{"compound": "trivalent Si center back-bonded to two Si atoms and one O atom near the Si(001)/Al2O3 interface", "system": "0.6 Å into the Si from interface 1, the upper (001) face of Si against Al2O3, total charge 0, reaction: Si• + HF → Si-F + H", "method": "HISS", "remark": "one path at one site in one model; the released atom ends up bonded, not free; not checked against measurements", "ΔE = E_final − E_initial [eV]": -0.21}
{"compound": "gaseous C2F5CN", "system": "name: pentafluoropropionitrile", "method": "binary-encounter-Bethe (BEB) theory on Hartree-Fock orbitals with an ωB97M-V threshold", "remark": "not checked against measurements; its ionization threshold is unsure", "total ionization cross section at an incident electron energy of 15 eV [Å²]": 0.143, "total ionization cross section at an incident electron energy of 20 eV [Å²]": 0.902, "total ionization cross section at an incident electron energy of 30 eV [Å²]": 3.59, "total ionization cross section at an incident electron energy of 50 eV [Å²]": 7.12, "total ionization cross section at an incident electron energy of 70 eV [Å²]": 8.72, "total ionization cross section at an incident electron energy of 100 eV [Å²]": 9.54}
{"compound": "gas-phase electron-impact dissociative ionization TiF2Cl + e⁻ → F⁺ + TiFCl + 2e⁻", "method": "r²SCAN-D4//ωB97X-D3(BJ)", "remark": "not checked against measurements", "thermodynamic threshold energy at 0 K [eV]": 23.91}
{"compound": "amorphous SiO2 surface with a coverage of 4.1 OH/nm²", "system": "etch step (*O)2SiF2 + HBr(g) → (*O)SiBrF2 + *OH (HBr breaking the Si-O back bond; once the site has reacted with 1 HF), central Si with r(Si–F) = 1.57, 1.58 Å and r(Si–O) = 1.60, 1.61 Å before reaction, scissile bond 1.61 Å, A_cell = 1.45 nm²", "method": "r²SCAN+rVV10", "remark": "one patch of a glass that a learned potential made; one site of one small amorphous model; the surface is metastable, as it has a lower form", "Si-Br distance at the transition state (a bond that the reaction forms) [Å]": 2.76, "O-H distance at the transition state (a bond that the reaction forms) [Å]": 1.08, "scissile Br–H bond length in the transition structure [Å]": 1.90, "scissile Si–O bond length in the transition structure [Å]": 1.74}
{"compound": "Ta at the Σ5 (210)[001] symmetric tilt grain boundary in bcc Mo", "system": "one solute atom per 0.89 nm²", "method": "RPBE", "remark": "the same calculation in r2SCAN missed its lab check", "segregation energy at the most stable site, relative to a substitutional site in bulk Mo (negative = favorable segregation) [eV]": -0.13}
{"compound": "interstitial O2 molecule in InGaZnO4 (amorphous, low density, 5.53 g/cm³)", "system": "site by a void, relaxed structure for q = 0: triplet O2, zero metal coordination on each O", "method": "HSE06 (relaxed in HSE06)", "remark": "a learned potential made the glass; not checked against measurements, and a related check on crystals missed; one site in one model; includes a lasting rearrangement of the glass", "U_eff [eV]": 0.04}
{"compound": "Ir (iridium)", "space_group": "Fm-3m, cubic", "system": "[100] tensile test at a constant confining pressure of 4 GPa, other stresses relaxed, stress and strain measured from the hydrostatically compressed state", "method": "r2SCAN", "lateral strain normal to both the tensile axis and [010] at 1% elongation [%]": -0.3, "lateral strain normal to both the tensile axis and [010] at 2.5% elongation [%]": -0.7, "lateral strain normal to both the tensile axis and [010] at 5% elongation [%]": -1.3, "lateral strain normal to both the tensile axis and [010] at 7.5% elongation [%]": -1.8, "lateral strain normal to both the tensile axis and [010] at 10% elongation [%]": -2.3}
{"compound": "gas-phase dissociation GeCl4(py) → GeCl3(py) + Cl", "system": "py: pyridine", "method": "PBE0-D3(BJ)//ωB97X-D3(BJ)", "remark": "not checked against measurements", "D_0 [eV]": 3.24}
{"compound": "a-InGaO (In:Ga = 3:1)", "system": "Ga atom (bonded to 5 O at 1.92 to 2.04 Å), quenched structure 1, no defects", "method": "r2SCAN", "remark": "such values missed their lab check; a learned potential made the glass", "⁷¹Ga quadrupole coupling constant (C_Q) [MHz]": 15.9, "η (EFG)": 0.07}
{"compound": "Co (cobalt)", "space_group": "P63/mmc, hexagonal", "system": "unsupported nanowire of diameter 0.45 nm with its axis along [0001], made, 6 atoms per unit cell, T = 300 K, transport along the wire axis", "method": "r²SCAN on rescaled PBEsol geometries", "remark": "not checked against measurements; a lower magnetic state may have been missed", "ballistic conductance [G₀]": 3.02, "area-normalized ballistic conductance [×10¹⁵ S/m²]": 1.47, "ratio of ballistic conductance per cross-sectional area to that of the bulk": 1.08, "CRTA conductivity divided by the bulk value at identical τ": 1.69, "majority-spin fraction of the ballistic conductance [%]": 50}
{"compound": "SrCu2As2", "space_group": "I4/mmm", "system": "r2SCAN structure", "method": "PBEsol", "average Fermi velocity [×10⁵ m/s]": 5.63}
{"compound": "gas-phase reaction MgClI → MgCl + I", "method": "a collision-limit estimate on CCSD(T)//PBE0-D3(BJ)", "remark": "not checked against measurements", "log10(k∞,max/s⁻¹) at 200 °C": -19.8, "log10(k∞,max/s⁻¹) at 300 °C": -13.5, "log10(k∞,max/s⁻¹) at 400 °C": -9.1}
{"compound": "amorphous phase of In-Ga-Zn-O with 1:3:2 cation stoichiometry", "system": "Ga atom (neighbours O at 1.83, 1.86, 1.88 and 1.93 Å; nearest metal Zn at 2.79 Å; 3.61 Å from the defect) at interstitial H (charge 0; as H on metal; nearest metals Zn at 1.7 Å, Ga at 2.8 Å, Ga at 2.8 Å, Zn at 3.0 Å and Zn at 3.1 Å)", "method": "r2SCAN", "remark": "a learned potential made the glass; the structure isn't a minimum in HSE06; this form is never the stable one in HSE06", "atomic s spin population ρ_s in the PAW sphere [electrons]": -0.002, "p-orbital spin population in the atom's PAW sphere [electrons]": -0.001, "d-orbital spin population in the atom's PAW sphere [electrons]": 0.001}
{"compound": "one Ag atom on suspended graphene with a tetravacancy of one C and its three nearest neighbours, mono-H-terminated at all 6 rim atoms", "method": "rev-vdW-DF2 on r²SCAN+rVV10 geometries", "remark": "not checked against measurements", "through-plane migration barrier across the sheet from the landing site [eV]": 0.98}
{"compound": "BaZn2", "space_group": "C2/c, monoclinic", "system": "r2SCAN-relaxed structure, c < b < a", "method": "PBEsol + Boltzmann transport with a constant mean free path", "remark": "the same calculation in r2SCAN missed its lab check; in the main functional it relaxed into a higher symmetry; the mean Hall coefficient's sign depends on the scattering that is assumed", "ordinary Hall coefficient R_0 in the weak-field limit at 295 K, averaged over directions (negative for electron-like carriers) [×10⁻¹⁰ m³/C]": -1.79}
{"compound": "Cu3Sn", "space_group": "P63/mmc, hexagonal", "system": "structure optimized with r2SCAN", "method": "r²SCAN+SOC + Boltzmann transport with a constant mean free path", "remark": "not checked against measurements", "three-axis-averaged transverse orbital Δρ/ρ(0) at Bℓ = 100 T nm (ℓ the mean free path) [%]": 2.8, "three-axis-averaged transverse orbital Δρ/ρ(0) at Bℓ = 1000 T nm (ℓ the mean free path) [%]": 55, "longitudinal orbital magnetoresistance Δρ/ρ at Bℓ = 100 T nm, averaged over three axes [%]": 1.3, "longitudinal orbital magnetoresistance Δρ/ρ at Bℓ = 1000 T nm, averaged over three axes [%]": 26}
{"compound": "amorphous phase of In-Ga-Zn-O with 4:1:1 cation stoichiometry", "system": "In atom (bonded to 5 O; 2.72 Å from the defect) at interstitial H (charge -1; as a hydroxyl; nearest metals In at 2.5 Å, Zn at 2.6 Å, In at 2.7 Å, In at 2.7 Å and In at 3.0 Å)", "method": "r2SCAN", "remark": "such values missed their lab check, which had only other elements; a learned potential made the glass; it may ionize in a larger cell; metals trap two of the electrons, and in HSE06 such forms are almost never as stable as charge +1", "¹¹⁵In NMR quadrupolar coupling parameter C_Q [MHz]": -336, "η (EFG)": 0.54}
{"compound": "a-Ga2O3", "system": "Ga atom (bonded to 4 O and 1 H; to 5 O without the defect; 1.73 Å from the defect) at an O vacancy holding one H (charge +1; as H on metal; the missing O was bonded to 3 Ga; nearest metals Ga at 1.7 Å, Ga at 1.8 Å, Ga at 2.4 Å, Ga at 3.0 Å and Ga at 3.1 Å)", "method": "r2SCAN", "remark": "such values missed their lab check; a learned potential made the glass; includes a lasting rearrangement of the glass", "⁷¹Ga quadrupole coupling constant (C_Q) [MHz]": 20.9, "η (EFG)": 0.84}
{"compound": "aqueous [In(OH)3-NH2]⁻", "system": "before reaction begins at the bond denoted by the dash", "method": "B3LYP-D4/C-PCM", "remark": "continuum solvation is poor at so high a charge", "In–N_LG distance (LG: leaving group) [Å]": 2.097}
{"compound": "(0001) surface of ruthenium with every fcc hollow occupied by one hydrogen atom", "system": "F atom (bonded to Ru of the surface) of adsorbed atomic F, areal coverage of 0.99 per square nanometer", "method": "RPBE ΔSCF on r²SCAN+rVV10 geometries", "remark": "its lab check passed, but had no case like this; at best metastable, as a reacted form is lower", "binding energy of the F 1s photoemission line (zero at the Fermi level, calibrated using one measured line) [eV]": 681.48}
{"compound": "amorphous phase of In-Ga-Zn-O with 4:2:3 cation stoichiometry", "system": "Ga atom (bonded to 4 O at 1.79 to 1.87 Å), quenched structure 4, no defects", "method": "HSE06 on r²SCAN geometries", "remark": "such values missed their lab check; a learned potential made the glass", "⁷¹Ga quadrupole coupling constant (C_Q) [MHz]": 17.2}
{"compound": "β-silicon nitride", "system": "substitutional magnesium on the silicon site neighboring a silicon-on-nitrogen antisite, charge -2, C1 but nearly Cs symmetry, local vibrational mode: the 4th highest of 4 found about its light atoms, mostly of atoms other than the defect's Mg, in a phonon gap", "method": "r2SCAN", "remark": "its lab check passed, but had no case like this; further local modes may be missing", "²⁴Mg → ²⁶Mg isotope shift of the harmonic frequency (defect Mg atom substituted) [cm-1]": -0.8}
{"compound": "the gas-phase dissociative ionization e⁻ + MoOF4 → MoOF3⁺ + F + 2 e⁻", "method": "r²SCAN-D4//ωB97X-D3(BJ)", "remark": "not checked against measurements", "thermodynamic threshold energy at 0 K [eV]": 13.59}
{"compound": "single Mg adatom on suspended graphene with a Stone–Wales (55-77) defect", "method": "RPBE on r²SCAN+rVV10 geometries", "remark": "the same calculation in r2SCAN+rVV10 missed its lab check", "binding energy at the global-minimum site with respect to the free atom, positive if bound [eV]": -0.46, "energy at the penetration transition state, referenced to the free atom [eV]": 5.44, "relative energy of the deepest site (zero: adatom on pristine sheet) [eV]": 0.41, "energy of the penetration transition state referenced to the adatom on the pristine sheet [eV]": 5.38}